Calculated properties

When YCoGe<sub>3</sub>(100) (space group I4mm) is calculated with RPBE, the E<sub>ads</sub>(H) from RPBE is -0.16 eV.
When ThUAl<sub>4</sub>(111) (space group F-43m) is calculated with RPBE, the E<sub>ads</sub>(H) from RPBE is -0.32 eV.
When MgRhP(112) (space group Pnma) is calculated with RPBE, the E<sub>ads</sub>(H) from RPBE is -0.25 eV, the CO adsorption energy (RPBE) is -0.99 eV and the E<sub>ads</sub>(H) − E<sub>ads</sub>(CO) (RPBE) is 0.74 eV.
When the (211) surface of NpSi3 (space group Pm-3m) is calculated with RPBE, the E<sub>ads</sub>(H) from RPBE is -0.01 eV, the CO adsorption energy (RPBE) is -0.70 eV and the E<sub>ads</sub>(H) − E<sub>ads</sub>(CO) (RPBE) is 0.69 eV.
We ran RPBE on PdTl<sub>2</sub>(01-12) (space group P-3m1) and found that its E<sub>ads</sub>(H) from RPBE is 0.15 eV, its CO adsorption energy (RPBE) is -0.68 eV and its E<sub>ads</sub>(H) − E<sub>ads</sub>(CO) (RPBE) is 0.82 eV.
We ran RPBE on ThHfN<sub>2</sub>(10-14) (space group R-3m) and found that its E<sub>ads</sub>(H) from RPBE is -0.50 eV.
We ran RPBE on half-Heusler MgNiBi(110) (space group F-43m) and found that its E<sub>ads</sub>(H) from RPBE is -0.38 eV, its CH<sub>3</sub> adsorption energy (RPBE) is 0.71 eV and its E<sub>ads</sub>(H) − E<sub>ads</sub>(CH<sub>3</sub>) (RPBE) is -1.09 eV.
When PdBi<sub>2</sub>(0001) (space group P-3m1) is calculated with RPBE, the E<sub>ads</sub>(H) from RPBE is 0.35 eV, the CO adsorption energy (RPBE) is -0.01 eV and the E<sub>ads</sub>(H) − E<sub>ads</sub>(CO) (RPBE) is 0.37 eV.
When Mg<sub>2</sub>Rh<sub>2</sub>PdSn<sub>4</sub>(0001) (space group P3m1) is calculated with RPBE, the E<sub>ads</sub>(H) from RPBE is 0.12 eV, the CO adsorption energy (RPBE) is -0.73 eV and the E<sub>ads</sub>(H) − E<sub>ads</sub>(CO) (RPBE) is 0.85 eV.
We ran RPBE on CoNiGa<sub>3</sub>(10-10) (space group P3m1) and found that its E<sub>ads</sub>(H) from RPBE is -0.24 eV, its E<sub>ads</sub>(S) from RPBE is -1.39 eV and its RPBE adsorption energy difference E<sub>ads</sub>(H) − E<sub>ads</sub>(S) is 1.15 eV.
We ran RPBE on the (111) surface of UPt4Au (space group F-43m) and found that its E<sub>ads</sub>(H) from RPBE is -0.57 eV, its CO adsorption energy (RPBE) is -1.81 eV and its E<sub>ads</sub>(H) − E<sub>ads</sub>(CO) (RPBE) is 1.24 eV.
When the (31-2) surface of Hf3Mo2C4 (space group C2/m) is calculated with RPBE, the E<sub>ads</sub>(H) from RPBE is -0.59 eV, the E<sub>ads</sub>(N) from RPBE is -1.17 eV and the RPBE adsorption energy difference E<sub>ads</sub>(H) − E<sub>ads</sub>(N) is 0.58 eV.
We ran RPBE on Nb<sub>5</sub>Ge<sub>3</sub>(110) (space group I4/mcm) and found that its E<sub>ads</sub>(H) from RPBE is -0.81 eV.
We ran RPBE on UNi<sub>4</sub>In(110) (space group F-43m) and found that its E<sub>ads</sub>(H) from RPBE is -0.32 eV, its CO adsorption energy (RPBE) is -1.48 eV and its E<sub>ads</sub>(H) − E<sub>ads</sub>(CO) (RPBE) is 1.16 eV.
When VNi<sub>2</sub>Pd<sub>4</sub>Pt<sub>3</sub>(001) (space group P2/m) is calculated with RPBE, the E<sub>ads</sub>(H) from RPBE is -0.29 eV, the OH adsorption energy (RPBE) is 0.97 eV and the E<sub>ads</sub>(H) − E<sub>ads</sub>(OH) (RPBE) is -1.26 eV.
We ran RPBE on MgCuSi(001) (space group P4/nmm) and found that its E<sub>ads</sub>(H) from RPBE is -0.19 eV, its CH<sub>3</sub> adsorption energy (RPBE) is 0.83 eV and its E<sub>ads</sub>(H) − E<sub>ads</sub>(CH<sub>3</sub>) (RPBE) is -1.02 eV.